{"formula": "orthorhombic Pd5PtIn2", "sg": "Pbam, no. 55", "xc": "DFT-r2SCAN", "indium electric field gradient (V_zz) [×10²¹ V/m²]": 0.44, "In quadrupolar asymmetry parameter η_Q": 0.37, "In NQCC (absolute value) [MHz]": 8.17, "position of the highest-frequency peak in the indium NQR spectrum [MHz]": 1.35}